Simulation summary

Cu6HgTi2Se8 [P-4m2, No. 115], temperature: 300, bands: hse06, carriers: electrons, doping: 19 / strained cells' stresses (r2SCAN) / longitudinal modulus M passed to AMSET 67 GPa
ordered Hg0.5Zn0.5Te [P-4m2, No. 115] / hybrid DFT (HSE06) / theoretical energy band gap 0.9 eV
CsTlAg2Mn6Te8 [Pmc21, No. 26] / r2SCAN+rVV10 / E_f -0.6 eV per atom
SrHg3Ti4O12 [Im-3, No. 204] / DFT (r2SCAN) / shear modulus of elasticity 89 GPa / E 233 GPa
Y2Te7 [Cmcm, No. 63] / DFT (r2SCAN) / ratio of the two largest principal plasma energies (smaller/larger) 1 / total solar absorptance of a smooth, flat surface 41 % / visible light transmission (VLT) at 10 nm film thickness 68 % / −ε1/ε2 at 633 nm 1.70 / reflectance (633 nm) 65 % / difference in reflectivity between polarization directions at a wavelength of 633 nm 60 points
MnSnO3 [Pnma] / r2SCAN+U with independent particles and r2SCAN+U's gap, where absorption reaches 1 per μm (remark: 0.80 eV above the gap) / absorption onset (α = 1 μm⁻¹) 2.42 eV
PaRuGe [Cmcm, No. 63] / r2SCAN, from the Fermi surface / mean intraband plasma frequency 2.60 eV
TaBO4 [I41/amd], temperature: 300 / Boltzmann equation in the hybrid HSE06 / average κL at 300 K (HSE06, BTE) 48.42 W m⁻¹ K⁻¹ / smallest eigenvalue of the HSE06 κl tensor at 300 K 44.8 W m⁻¹ K⁻¹ / lattice thermal conductivity anisotropy ratio κ_max/κ_min at 300 K (BTE, HSE06) 1.24 / mode-averaged relative phonon linewidth ⟨Γ/ω⟩ (HSE06 + BTE, 300 K) 0.62 % / coherence (tunnelling) conductivity normalised to total κL at 300 K (HSE06 + BTE) 0.94 %
NiPtS2Br2 [P-3m1], temperature: 300 / HSE06+D3 (remark: without scattering by spins) / lattice contribution to the thermal conductivity at 300 K, maximum over all directions (Boltzmann transport, HSE06) 44.46 W m⁻¹ K⁻¹ / mean lattice contribution to the thermal conductivity at 300 K with all elements monoisotopic (Boltzmann equation, HSE06) 30.66 W m⁻¹ K⁻¹ / 300 K lattice thermal conductivity (LTC) along a from the Peierls–Boltzmann equation using HSE06 44.46 W m⁻¹ K⁻¹ / HSE06-BTE κl ∥ b at 300 K 44.46 W m⁻¹ K⁻¹ / HSE06 lattice thermal conductivity κ_lat in the c direction at 300 K from the phonon Boltzmann equation 0.63 W m⁻¹ K⁻¹
YFe3 [R-3m, No. 166], double counting: fixed, bands: r2scan, kelvin: 600 / r2SCAN+DMFT at 600 K with a fixed double counting, paramagnetic, with an assumed rate for phonons / ρ_DMFT(600 K) 116 μΩ cm
PtGe2 [Pnnm, No. 58] / G0W0 from r2SCAN / hot-electron lifetime at 2 eV (G0W0) 10.5 fs / inelastic mean free path of electrons at 2 eV from one-shot GW 8.5 nm / inelastic mean free path of electrons at 5 eV from one-shot GW 2.6 nm / hot-hole lifetime at 2 eV (G0W0) 6.0 fs / G0W0 hole inelastic mean free path at 2 eV 2.9 nm
ThHfO4 [I41/a, No. 88] / DFT (r2SCAN) / density 9.78 g/cc / cohesive energy per atom 7.87 eV per atom
PF3 [Pnma] / PBE0 / magnetic moment 0.0 Bohr magnetons per atom
La2Cu3Si5 [P4mm] / DFT (PBEsol) / shear modulus of elasticity 64 GPa / E 161 GPa
PdO2 [Pnma, No. 62] / hybrid DFT (HSE06) / theoretical energy band gap 2.0 eV
Zn2P2Se6 [R-3] / r2SCAN+rVV10 / E_f -0.4 eV per atom